Relaxed structures from a DFT study of these cases:
- a Ga dangling bond (backed by three N) with added F near the interface of SiO2 on GaN(1-100)
- a Ga dangling bond (backed by three N) near the interface of SiO2 on GaN(1-100)

They can include metastable forms and reference structures, such as a clean host or a free molecule. Learned potentials proposed many of the starting structures, and made any amorphous part.

A periodic cell (FGa80H4N80O70Si35, charge +2, net moment 1 μB), relaxed in r2SCAN:
270
Lattice="12.7344 0 0 0 10.3688 0 -0.7418 0.9081 25.2844" pbc="T T T"
N 10.906 4.7 0.39
Ga 10.919 2.731 0.554
Ga 1.421 2.797 0.642
N 1.41 4.75 0.636
N 4.589 4.843 0.617
Ga 10.95 7.94 0.593
Ga 1.408 8.047 0.572
Ga 7.754 8.021 0.632
N 10.869 9.89 0.618
N 1.482 10.033 0.576
N 7.725 4.61 0.674
Ga 4.612 2.888 0.767
Ga 4.573 8.069 0.764
N 4.64 10.018 0.802
Ga 7.746 2.701 0.907
N 7.717 9.986 0.872
Ga 12.536 0.244 1.439
Ga 12.491 5.427 1.413
N 12.529 2.191 1.546
Ga 9.349 5.36 1.494
Ga 6.19 5.429 1.616
Ga 2.984 5.48 1.553
N 9.359 7.309 1.578
N 2.936 7.421 1.64
N 6.186 7.374 1.645
N 12.558 7.377 1.56
Ga 9.363 0.215 1.679
Ga 3.004 0.288 1.651
N 2.997 2.237 1.655
N 9.421 2.156 1.699
Ga 6.169 0.271 1.8
N 6.129 2.207 1.808
N 12.517 4.792 3.318
N 12.541 9.98 3.347
Ga 12.524 2.829 3.369
N 2.984 4.816 3.411
N 9.359 4.78 3.388
Ga 2.982 8.032 3.434
Ga 9.342 7.976 3.384
Ga 12.541 8.026 3.364
Ga 9.376 2.828 3.48
Ga 2.991 2.86 3.462
N 6.174 4.806 3.468
Ga 6.19 8.008 3.466
N 9.368 9.93 3.5
N 2.981 9.985 3.478
Ga 6.168 2.857 3.572
N 6.169 9.954 3.586
Ga 10.977 0.245 4.323
Ga 1.365 0.269 4.313
Ga 1.364 5.42 4.283
Ga 10.953 5.411 4.289
N 10.972 7.367 4.346
Ga 7.786 0.237 4.425
Ga 4.562 0.259 4.424
N 1.371 2.214 4.352
N 4.553 2.208 4.434
N 7.792 2.193 4.432
N 10.974 2.189 4.383
Ga 4.571 5.444 4.359
Ga 7.783 5.425 4.36
N 1.36 7.378 4.366
N 4.571 7.391 4.37
N 7.79 7.373 4.397
Ga 1.591 8.102 6.08
Ga 10.751 8.096 6.066
Ga 1.393 2.806 6.182
Ga 4.578 2.846 6.243
Ga 7.771 2.841 6.248
Ga 10.925 2.8 6.202
N 1.379 4.798 6.161
N 4.582 4.799 6.205
N 7.779 4.796 6.212
N 10.928 4.791 6.163
Ga 4.63 8.028 6.188
Ga 7.756 8.02 6.226
N 1.377 9.983 6.196
N 10.961 9.975 6.206
N 4.562 9.974 6.251
N 7.778 9.968 6.259
N -0.208 2.196 7.137
N 2.967 2.198 7.125
Ga 12.517 5.146 7.11
Ga 2.987 5.415 7.101
Ga 6.181 5.426 7.138
Ga 9.353 5.418 7.149
N 3.009 7.374 7.09
N 6.181 7.381 7.147
Ga -0.196 10.606 7.146
Ga 2.98 0.261 7.155
Ga 9.354 0.259 7.167
N 6.174 2.207 7.153
N 9.363 2.205 7.179
F -0.184 7.384 7.158
N 9.393 7.38 7.163
Ga 6.166 10.623 7.151
N 2.988 4.769 8.923
Ga 3.103 8.046 8.907
Ga -0.234 2.779 8.996
Ga 2.985 2.813 8.959
Ga 6.168 2.853 8.989
Ga 9.334 2.852 9.026
N -0.25 4.771 8.959
N 6.177 4.805 8.977
N 9.356 4.804 8.988
Ga 6.189 8.035 8.993
Ga 9.37 8.043 9.007
N -0.211 9.999 8.999
N 2.959 9.97 8.979
N 6.155 9.983 8.969
N 9.358 9.988 8.992
Ga -0.217 8.142 9.293
N 1.451 7.296 9.679
Ga 1.392 5.307 9.839
N 1.377 2.17 9.86
N 4.573 2.189 9.867
Ga 7.763 5.418 9.944
Ga 4.568 5.467 9.869
N 4.606 7.415 9.924
N 7.789 7.373 9.871
Ga 4.566 10.6 9.921
Ga 7.728 10.645 9.888
N 7.741 2.229 9.952
N 10.921 2.218 9.956
Ga 10.914 5.407 9.972
N 10.956 7.374 9.987
Ga 1.412 10.575 9.995
Ga 10.914 10.643 9.951
N 2.006 7.289 10.962
Ga 1.353 2.864 11.659
Ga 4.535 2.886 11.669
N 1.297 4.82 11.679
N 4.527 4.847 11.667
Ga 7.741 8.047 11.675
N 4.497 9.97 11.728
N 7.697 9.994 11.677
Ga 7.686 2.859 11.828
Ga 10.916 2.878 11.812
N 7.762 4.801 11.794
N 10.876 4.822 11.81
N 1.347 9.988 11.838
N 10.929 9.966 11.752
Ga 4.493 8.032 11.86
Ga 10.938 8.02 11.867
N 2.94 2.265 12.527
Ga 1.425 8.16 12.547
N -0.194 2.175 12.628
Ga 2.926 5.513 12.605
N 6.202 7.359 12.623
Ga 9.286 10.608 12.612
N 6.062 2.162 12.718
N 9.311 2.17 12.652
Ga 6.115 5.411 12.658
N 9.296 7.442 12.691
Ga 6.103 10.562 12.68
Ga -0.239 5.382 12.771
Ga 9.304 5.455 12.845
Ga -0.252 10.594 12.76
Ga 2.968 10.675 12.763
N -0.31 7.317 13.027
N 3.116 7.415 13.316
H 9.334 2.442 13.639
O 2.825 4.524 14.102
Si 2.874 2.942 14.165
O 6 4.436 14.177
O 6.063 9.558 14.197
O 9.147 9.812 14.207
H 2.921 10.288 14.231
Si 0.015 2.784 14.273
Si 5.748 2.87 14.337
O -0.237 4.359 14.27
Si 6.343 7.985 14.287
Si 9.183 8.217 14.306
O -0.191 9.581 14.299
O 9.424 5.017 14.6
Si 12.091 8.068 14.632
O 1.5 2.345 14.779
O 4.25 2.438 14.826
O 7.802 7.628 14.912
O 5.253 7.07 15.035
Si 3.673 7.455 15.035
O 10.543 7.804 15.044
O 11.653 1.892 15.052
O 6.664 2.152 15.415
O 0.134 7.355 15.834
O 3.708 8.912 15.781
O 2.894 6.413 15.979
Si 9.339 4.681 16.181
Si 11.35 2.252 16.605
O 10.358 3.493 16.573
O 7.882 4.109 16.556
Si 7.258 2.659 16.833
O 8.24 1.428 17.11
O 9.64 5.854 17.243
O 0.016 2.692 17.263
O 10.763 0.983 17.404
Si 3.903 9.18 17.384
Si 0.1 7.583 17.46
Si 2.799 6.419 17.61
O 0.413 9.165 17.602
O 2.802 10.318 17.732
O 1.244 6.588 18.027
O 6.27 2.859 18.073
O 3.626 7.732 18.077
O 5.306 9.64 18.066
Si 9.34 1.029 18.185
O 11.467 7.304 18.247
O 3.444 5.106 18.284
Si 1.428 10.002 18.531
Si 10.11 6.518 18.637
Si 0.406 2.507 18.823
O 9.007 9.981 18.804
O 0.779 0.971 19.107
O 1.619 3.472 19.125
O 8.913 7.468 19.149
O 9.381 2.201 19.305
O 4.123 2.74 19.39
Si 3.094 3.973 19.398
Si 5.712 2.513 19.541
O 11.904 2.945 19.745
O 1.802 9.014 19.728
Si 5.636 9.819 19.672
O 6.033 0.991 19.94
O 10.425 5.556 19.925
Si 8.547 8.861 19.857
O 6.942 8.947 20.106
Si 10.561 2.368 20.407
O 4.315 9.482 20.571
O 6.357 3.427 20.723
Si 2.902 8.718 20.85
O 10.884 0.886 20.937
O 3.14 4.567 20.893
O 3.221 7.151 20.878
O 8.146 5.33 21.154
O 5.454 5.838 21.215
O 9.437 9.055 21.217
Si 9.742 5.043 21.307
O 10.035 3.455 21.477
Si 6.664 4.794 21.517
Si 3.854 5.846 21.525
O 12.071 8.958 21.759
Si 10.725 9.882 21.77
O 2.083 9.089 22.186
O 10.346 5.726 22.689
Si 0.589 9.254 22.776
O 6.672 4.684 23.149
O 3.481 5.788 23.115
O 0.33 10.847 23.097
O 10.554 10.4 23.295
O 2.65 0.892 23.819
O 8.236 11.045 23.793
O 8.277 6.608 23.933
O 5.449 11.074 23.863
Si 9.884 6.455 24.059
O 5.64 6.844 24.135
O 0.529 8.398 24.149
Si 9.771 1.033 24.243
Si 1.113 1.283 24.219
Si 6.899 5.858 24.219
O 10.126 2.595 24.338
O 0.798 2.845 24.335
Si 4.047 6.633 24.346
O 10.461 7.909 24.336
H 7.08 8.743 24.411
Si 6.884 1.176 24.505
Si 4.052 1.309 24.464
O 4.101 2.903 24.518
O 3.473 8.109 24.501
O 6.987 2.747 24.633
H 0.704 6.001 24.954

A periodic cell (FGa80H4N80O70Si35, charge +2, net moment 1 μB), relaxed in r2SCAN:
270
Lattice="12.7344 0 0 0 10.3688 0 -0.7418 0.9081 25.2844" pbc="T T T"
N 10.919 4.704 0.4
Ga 10.93 2.735 0.574
Ga 1.43 2.801 0.645
N 1.422 4.757 0.627
N 4.628 4.844 0.574
Ga 10.961 7.947 0.608
Ga 1.422 8.051 0.573
N 10.877 9.898 0.634
N 1.486 10.036 0.58
N 7.747 4.617 0.673
Ga 7.773 8.026 0.656
Ga 4.599 8.076 0.738
Ga 4.627 2.892 0.76
N 4.652 10.025 0.802
Ga 7.758 2.708 0.92
N 7.726 9.991 0.885
Ga 12.498 5.434 1.41
Ga 12.546 0.25 1.458
Ga 9.366 5.367 1.512
Ga 3.031 5.491 1.486
Ga 3.012 0.294 1.65
N 3.008 2.239 1.648
N 12.541 2.199 1.562
Ga 6.207 5.435 1.608
N 9.377 7.315 1.607
N 2.972 7.43 1.611
N 12.569 7.383 1.567
Ga 9.37 0.22 1.698
N 9.431 2.164 1.719
N 6.196 7.38 1.654
Ga 6.175 0.276 1.808
N 6.137 2.214 1.814
N 3.065 4.799 3.325
N 12.537 4.796 3.332
Ga 12.539 2.825 3.392
N 9.384 4.793 3.411
Ga 9.359 7.979 3.417
Ga 12.558 8.038 3.377
Ga 3.024 8.062 3.409
N 12.541 9.991 3.364
Ga 3.004 2.845 3.459
Ga 9.386 2.839 3.5
N 6.193 4.814 3.463
Ga 6.194 8.01 3.482
N 9.371 9.934 3.518
N 2.992 10.008 3.478
Ga 6.175 2.865 3.579
N 6.171 9.958 3.593
Ga 1.457 5.472 4.086
Ga 10.977 0.256 4.344
Ga 10.978 5.426 4.332
N 1.429 7.4 4.27
Ga 1.37 0.228 4.361
Ga 7.784 0.241 4.439
Ga 4.566 0.266 4.433
N 1.384 2.208 4.381
N 4.562 2.215 4.443
N 7.796 2.199 4.444
N 10.982 2.203 4.405
Ga 7.792 5.433 4.367
Ga 4.592 5.452 4.356
N 4.575 7.399 4.404
N 7.793 7.38 4.417
N 10.996 7.379 4.398
N 1.607 4.869 5.999
Ga 1.538 7.861 6.119
Ga 10.713 8.128 6.117
Ga 1.365 2.83 6.205
Ga 10.902 2.783 6.234
N 4.625 4.783 6.204
N 7.737 4.787 6.216
N 10.815 4.761 6.201
Ga 7.72 8.031 6.249
Ga 4.607 8.056 6.236
N 1.34 9.855 6.22
N 10.927 10.011 6.223
Ga 4.561 2.828 6.258
Ga 7.75 2.834 6.264
N 4.545 9.994 6.261
N 7.752 9.976 6.275
N 0.847 5.902 6.517
N 2.936 2.196 7.137
Ga 9.325 0.265 7.19
N 6.157 2.204 7.176
N 9.334 2.206 7.21
N 12.517 2.219 7.174
Ga 6.181 5.434 7.158
Ga 9.25 5.429 7.179
Ga 3.148 5.473 7.178
N 3.054 7.407 7.216
N 6.157 7.385 7.182
N 9.328 7.384 7.18
Ga -0.203 10.575 7.17
Ga 2.933 10.585 7.158
Ga 6.143 10.623 7.173
Ga 12.115 5.286 7.411
F 12.15 7.603 7.465
Ga -0.259 2.787 9.048
Ga 2.946 2.836 8.971
Ga 6.146 2.849 9.008
N 2.925 4.803 8.962
N 6.145 4.806 9
N 9.32 4.808 9.026
Ga 6.125 8.027 9.028
Ga 9.335 8.037 9.027
N -0.23 10.014 9.038
N 2.934 9.989 8.999
N 6.126 9.974 8.993
N 9.331 9.983 9.011
Ga 9.308 2.849 9.055
N 12.426 4.77 9.149
Ga 2.957 8.054 9.075
Ga -0.22 8.149 9.397
N 1.359 2.199 9.887
N 4.542 2.197 9.874
Ga 4.542 5.449 9.91
Ga 1.356 5.465 9.938
N 7.741 7.369 9.89
Ga 4.537 10.606 9.928
Ga 7.707 10.634 9.909
N 7.715 2.222 9.975
N 10.889 2.212 9.989
Ga 7.724 5.418 9.982
N 4.529 7.398 10
N 10.901 7.378 10.034
Ga 1.387 10.614 9.983
Ga 10.89 10.637 9.97
Ga 10.835 5.42 10.091
N 1.392 7.409 10.094
Ga 4.528 2.848 11.687
Ga 1.358 2.885 11.681
N 1.335 4.848 11.74
N 4.531 4.807 11.698
Ga 7.742 8.042 11.688
N 4.505 9.965 11.741
N 7.697 9.986 11.7
Ga 7.681 2.841 11.849
Ga 10.908 2.852 11.85
N 7.755 4.783 11.827
N 1.357 9.934 11.787
N 10.917 9.962 11.772
N 10.86 4.797 11.894
Ga 4.552 8.033 11.879
Ga 10.901 8.017 11.885
Ga 1.409 8.027 12.127
N 2.93 2.228 12.542
N -0.182 2.156 12.639
N 6.22 7.337 12.638
N 6.06 2.143 12.733
N 9.3 2.154 12.687
Ga 2.961 5.415 12.691
Ga 6.112 5.384 12.691
N 9.271 7.423 12.712
Ga -0.227 10.559 12.743
Ga 6.105 10.552 12.698
Ga 9.285 10.593 12.65
Ga -0.236 5.374 12.811
Ga 2.945 10.623 12.754
Ga 9.289 5.441 12.891
N -0.27 7.327 12.954
N 3.072 7.372 13.134
H 9.317 2.43 13.672
Si 2.879 2.857 14.198
O 2.863 4.443 14.181
O 5.965 4.407 14.207
O 6.056 9.537 14.21
O 9.119 9.783 14.239
H 2.865 10.261 14.221
Si 0.02 2.755 14.288
O -0.188 4.339 14.296
Si 6.336 7.966 14.296
Si 9.176 8.189 14.325
O -0.235 9.614 14.303
Si 5.742 2.832 14.354
O 9.451 5.014 14.637
Si 12.127 8.081 14.578
O 1.493 2.279 14.801
O 4.26 2.342 14.843
Si 3.604 7.479 14.939
O 7.787 7.6 14.943
O 5.176 7.059 14.962
O 10.576 7.767 14.984
O 11.617 1.913 15.062
O 6.686 2.131 15.417
O 3.672 8.921 15.707
O 0.146 7.367 15.796
O 2.814 6.441 15.876
Si 9.352 4.686 16.215
O 7.894 4.099 16.546
Si 11.357 2.263 16.624
O 10.387 3.523 16.641
Si 7.269 2.655 16.833
O 8.246 1.428 17.132
O 0.046 2.672 17.252
O 9.607 5.873 17.27
Si 3.892 9.168 17.321
O 10.771 0.997 17.428
Si 0.089 7.591 17.422
Si 2.771 6.408 17.518
O 0.399 9.172 17.579
O 2.795 10.302 17.683
O 1.232 6.587 17.98
O 3.625 7.705 17.983
O 5.293 9.623 18.016
O 6.272 2.891 18.057
Si 9.347 1.033 18.207
O 3.415 5.083 18.172
O 11.463 7.309 18.219
Si 1.431 9.992 18.503
Si 10.117 6.527 18.653
Si 0.423 2.497 18.816
O 9.025 9.977 18.811
O 0.808 0.964 19.105
O 1.621 3.476 19.131
O 8.927 7.471 19.189
O 9.378 2.197 19.335
Si 3.101 3.991 19.343
O 4.128 2.756 19.359
Si 5.716 2.527 19.52
Si 5.631 9.828 19.621
O 11.911 2.93 19.723
O 1.813 8.99 19.685
O 6.042 0.998 19.878
O 10.459 5.565 19.933
Si 8.545 8.871 19.87
O 6.932 8.956 20.076
Si 10.579 2.364 20.415
O 4.305 9.53 20.525
O 6.363 3.421 20.716
O 3.174 4.62 20.82
Si 2.91 8.74 20.822
O 10.904 0.884 20.946
O 3.285 7.188 20.857
O 8.181 5.308 21.153
O 5.503 5.846 21.193
O 9.418 9.081 21.24
Si 9.779 5.044 21.315
O 10.084 3.459 21.49
Si 6.694 4.786 21.51
Si 3.902 5.87 21.487
O 12.064 8.956 21.77
Si 10.723 9.887 21.786
O 2.079 9.103 22.152
O 10.38 5.734 22.696
Si 0.594 9.259 22.771
O 6.694 4.678 23.144
O 3.524 5.796 23.075
O 0.339 10.851 23.096
O 10.563 10.411 23.31
O 2.656 0.892 23.825
O 8.245 11.052 23.805
O 8.304 6.603 23.924
O 5.461 11.076 23.869
Si 9.908 6.458 24.066
O 5.681 6.853 24.11
O 0.556 8.403 24.146
Si 1.118 1.285 24.223
Si 6.928 5.854 24.213
Si 9.779 1.041 24.26
O 0.801 2.847 24.338
Si 4.09 6.639 24.309
O 10.131 2.604 24.355
O 10.477 7.914 24.35
H 7.118 8.736 24.437
Si 6.893 1.181 24.517
Si 4.061 1.312 24.465
O 4.11 2.907 24.511
O 3.515 8.115 24.47
O 6.992 2.752 24.647
H 0.692 5.998 24.941

A periodic cell (FGa80H4N80O70Si35, charge +2, net moment 1 μB), relaxed in r2SCAN:
270
Lattice="12.7344 0 0 0 10.3688 0 -0.7418 0.9081 25.2844" pbc="T T T"
N 10.892 4.689 0.378
Ga 10.907 2.72 0.548
Ga 1.415 2.784 0.629
N 1.407 4.738 0.611
N 4.592 4.83 0.587
Ga 10.936 7.93 0.592
Ga 1.401 8.035 0.565
Ga 7.73 8.011 0.637
N 10.857 9.88 0.619
N 1.473 10.02 0.569
N 7.701 4.596 0.653
Ga 4.606 2.876 0.757
Ga 4.566 8.059 0.761
N 4.634 10.007 0.798
Ga 7.731 2.689 0.901
N 7.701 9.976 0.873
Ga 12.527 0.231 1.434
Ga 12.484 5.415 1.383
N 12.52 2.178 1.531
Ga 9.321 5.351 1.465
Ga 2.991 5.471 1.514
N 12.55 7.363 1.548
Ga 2.997 0.276 1.644
N 2.991 2.223 1.641
Ga 6.175 5.416 1.618
N 9.337 7.3 1.567
N 2.932 7.41 1.632
Ga 9.348 0.205 1.677
N 9.407 2.145 1.689
N 6.166 7.362 1.667
Ga 6.155 0.26 1.807
N 6.117 2.199 1.812
N 9.315 4.763 3.346
N 12.512 4.779 3.287
N 12.533 9.963 3.339
Ga 2.99 2.843 3.449
Ga 12.517 2.811 3.355
N 3.014 4.799 3.358
Ga 2.979 8.026 3.43
Ga 9.314 7.969 3.374
Ga 12.533 8.01 3.355
Ga 9.359 2.812 3.471
N 6.158 4.799 3.479
Ga 6.162 7.996 3.495
N 9.348 9.92 3.497
N 2.979 9.976 3.471
Ga 6.155 2.848 3.58
N 6.153 9.944 3.594
Ga 1.4 5.414 4.192
Ga 10.909 5.403 4.202
Ga 1.358 0.247 4.307
Ga 10.967 0.224 4.315
N 1.368 2.191 4.329
N 1.366 7.367 4.349
N 10.944 7.354 4.31
Ga 4.548 0.248 4.438
Ga 7.772 0.227 4.432
N 4.54 2.202 4.448
N 7.782 2.186 4.44
N 10.962 2.168 4.361
Ga 4.555 5.436 4.377
Ga 7.77 5.416 4.369
N 4.539 7.386 4.422
N 7.771 7.365 4.413
N 1.466 4.764 6.035
Ga 10.728 8.067 6.044
N 10.859 4.76 6.053
Ga 1.583 8.074 6.083
Ga 1.395 2.767 6.163
Ga 10.922 2.763 6.184
N 4.559 4.806 6.238
N 7.774 4.796 6.234
Ga 7.733 8.013 6.246
N 10.941 9.944 6.192
N 1.384 9.957 6.185
Ga 4.562 2.849 6.26
Ga 7.766 2.839 6.258
Ga 4.574 8.021 6.259
N 4.547 9.969 6.269
N 7.765 9.962 6.27
Ga 12.535 5.173 6.733
F 12.522 7.268 6.895
N 12.525 2.105 7.094
Ga 2.957 5.425 7.146
Ga 2.967 0.258 7.172
Ga 9.35 0.256 7.165
N 2.954 2.208 7.151
N 6.167 2.207 7.162
N 9.363 2.208 7.186
Ga 6.17 5.429 7.151
Ga 9.367 5.413 7.164
N 2.931 7.384 7.226
N 6.15 7.384 7.182
N 9.382 7.371 7.176
Ga -0.203 10.514 7.15
Ga 6.155 10.619 7.163
N -0.203 4.546 8.478
Ga -0.229 2.668 8.948
Ga 2.946 2.848 8.987
Ga 9.366 2.85 9.041
Ga 6.17 2.853 8.996
N 2.931 4.823 8.997
N 6.178 4.807 8.994
N 9.399 4.816 9.027
Ga 6.15 8.041 9.028
Ga 9.342 8.074 9.012
N -0.197 9.848 8.996
N 2.964 10.004 8.997
N 6.15 9.99 8.989
N 9.35 10.009 8.991
Ga 2.993 8.08 9.097
N -0.208 5.62 9.299
Ga -0.164 7.903 9.407
N 1.364 2.163 9.885
N 4.562 2.217 9.871
Ga 4.581 5.458 9.896
N 7.763 7.38 9.881
Ga 4.561 10.627 9.929
Ga 7.735 10.656 9.899
N 7.752 2.243 9.954
N 10.944 2.184 9.967
Ga 7.761 5.426 9.953
N 4.568 7.408 9.995
Ga 1.387 10.55 9.983
Ga 10.943 10.574 9.953
Ga 1.553 5.593 10.133
N 10.837 7.492 10.106
Ga 10.781 5.559 10.178
N 1.531 7.512 10.265
Ga 1.379 2.874 11.679
Ga 4.555 2.874 11.682
N 4.555 4.834 11.7
Ga 7.772 8.054 11.686
N 4.528 9.978 11.737
N 7.727 10.001 11.69
Ga 7.711 2.864 11.827
Ga 10.944 2.861 11.825
N 1.384 4.834 11.835
N 7.787 4.806 11.809
N 1.375 9.987 11.828
N 10.946 10.011 11.794
N 10.884 4.81 11.92
Ga 4.577 8.046 11.885
Ga 10.92 8.083 11.939
Ga 1.454 8.089 12.205
N 2.963 2.255 12.547
N 6.248 7.355 12.646
Ga 9.303 10.627 12.65
N -0.159 2.193 12.653
N 6.092 2.161 12.712
N 9.327 2.184 12.667
Ga 6.147 5.403 12.68
N 9.288 7.443 12.74
Ga 6.132 10.568 12.686
Ga -0.214 5.398 12.847
Ga 3.017 5.429 12.764
Ga -0.206 10.602 12.776
Ga 2.979 10.656 12.76
Ga 9.301 5.457 12.911
N -0.247 7.354 12.984
N 3.11 7.394 13.178
H 9.346 2.477 13.648
Si 2.922 2.865 14.213
O 5.997 4.419 14.193
O 2.94 4.452 14.246
O 6.075 9.559 14.203
O 9.139 9.814 14.239
H 2.918 10.283 14.227
Si 0.046 2.785 14.304
Si 5.782 2.843 14.336
O -0.173 4.367 14.337
Si 6.359 7.989 14.305
Si 9.189 8.221 14.345
O -0.216 9.636 14.328
Si 12.142 8.104 14.606
O 9.412 5.003 14.65
O 1.524 2.302 14.805
O 4.309 2.33 14.834
O 5.21 7.082 14.986
Si 3.638 7.503 14.969
O 7.804 7.637 14.969
O 10.588 7.798 15.008
O 11.648 1.92 15.059
O 6.749 2.148 15.382
O 3.702 8.947 15.729
O 0.156 7.384 15.822
O 2.837 6.472 15.903
Si 9.339 4.678 16.229
Si 11.357 2.257 16.618
O 10.366 3.499 16.625
O 7.887 4.104 16.612
Si 7.273 2.641 16.832
O 8.245 1.41 17.13
O 0.033 2.687 17.259
O 9.637 5.87 17.264
Si 3.9 9.193 17.343
O 10.775 0.983 17.413
Si 0.095 7.609 17.448
Si 2.782 6.433 17.544
O 0.395 9.193 17.601
O 2.796 10.323 17.695
O 6.231 2.827 18.026
O 1.243 6.61 18.003
O 3.632 7.733 18.009
O 5.298 9.648 18.04
Si 9.354 1.017 18.197
O 3.425 5.107 18.199
O 11.468 7.319 18.243
Si 1.432 10.017 18.517
Si 10.12 6.526 18.655
Si 0.414 2.52 18.823
O 9.037 9.96 18.802
O 0.816 0.992 19.114
O 1.599 3.518 19.124
O 8.916 7.459 19.181
O 9.38 2.182 19.323
O 4.097 2.745 19.339
Si 3.09 3.997 19.346
Si 5.685 2.516 19.505
Si 5.629 9.829 19.648
O 11.901 2.938 19.736
O 1.81 9.019 19.702
O 6.015 1.002 19.923
O 10.448 5.555 19.931
Si 8.546 8.862 19.863
O 6.938 8.962 20.083
Si 10.568 2.357 20.414
O 4.31 9.497 20.551
O 6.334 3.446 20.672
O 3.177 4.592 20.837
O 3.24 7.163 20.839
Si 2.903 8.725 20.83
O 10.902 0.877 20.943
O 8.158 5.311 21.137
O 5.478 5.864 21.201
O 9.42 9.066 21.231
Si 9.753 5.034 21.304
O 10.05 3.449 21.481
Si 6.668 4.794 21.49
Si 3.875 5.864 21.494
O 12.061 8.941 21.759
Si 10.722 9.876 21.776
O 2.076 9.074 22.167
O 10.349 5.723 22.684
Si 0.585 9.237 22.768
O 6.67 4.665 23.123
O 3.48 5.798 23.078
O 0.328 10.83 23.088
O 10.552 10.394 23.3
O 2.644 0.875 23.815
O 8.225 11.026 23.797
O 8.267 6.592 23.92
O 5.44 11.057 23.856
Si 9.874 6.447 24.052
O 5.639 6.835 24.099
O 0.533 8.382 24.142
Si 9.759 1.022 24.245
Si 1.107 1.267 24.212
Si 6.888 5.84 24.196
O 10.108 2.585 24.332
O 0.791 2.829 24.323
Si 4.049 6.627 24.321
O 10.447 7.902 24.332
H 7.031 8.729 24.417
Si 6.872 1.161 24.504
Si 4.045 1.294 24.46
O 4.096 2.888 24.509
O 3.477 8.102 24.493
O 6.97 2.734 24.627
H 0.699 5.98 24.926
